DFT results

According to DFT (LDA), the (0001) surface of 4H-Ge (P63/mmc) (6.7 Å film, hydrogen-capped) has a surface energy relative to the bulk and H2 molecules of 0.142 J/m².
At the SevenNet-l3i5 (machine-learned potential) level, the (11-20) surface of MgZnO2 (R3m) (4.9 Å film) shows a surface energy of 1.12 J/m2.
According to LAK, the (010) surface of GeSi2N4 (P21/m) (7.5 Å film) has an electron affinity of 4.73 eV.
According to r2SCAN+D3(BJ), a freestanding sheet of CdCl2 (R-3m) (3 layers thick) has an electron affinity of 3.98 eV.
At the PET-OMat-S (machine-learned potential) level, Mn2Fe3Co3 (R-3m) shows a formation energy of 0.02 eV/atom.
According to DFT (LDA), a freestanding sheet of HfSSe (P3m1) (2 layers thick) (remark: doubtful) has an electron affinity of 5.49 eV.
At the PET-MAD-S 1.6 (machine-learned potential) level, GeSi4C (Cm) shows a formation energy of 0.19 eV/atom.
At the PET-OMat-S (machine-learned potential) level, a substitutional Sn impurity at the Ge site (site 2 of 2) in GeSi4 (Cm) (1 out of 6) shows a substitution energy of 0.55 eV.
According to DFT (LDA), a (001) film of Fe (about 10 Å thick, with Ru for the outermost Fe) has a work function of 5.04 eV.
At the DFT-PBE level, Pt2GeSi(010) (P21/m) (film thickness 3.7 Å) shows a mean distance to the nearest neighbour of 2.457 Å, a distance between the film's outermost nuclei of 3.016 Å and a shortest distance between two atoms of 2.420 Å.
In the lab, InAs (P63mc) shows a = 4.274 Å (wurtzite). In the lab, InAs (sphalerite, F-43m) shows a density of 5.66 g/cm³. At the DFT-r2SCAN level, wurtzite InAs shows a lattice constant a of 4.311 Å, a lattice constant c of 7.083 Å, a density of 5.527 g/cm³, a mean distance to the nearest neighbour of 2.643 Å and a shortest distance between two atoms of 2.643 Å.
According to PET-OMat-S (machine-learned potential), TaNbC2 (C2/m) has a lowest optical phonon at the zone centre (negative if imaginary) of 81.77 cm⁻¹.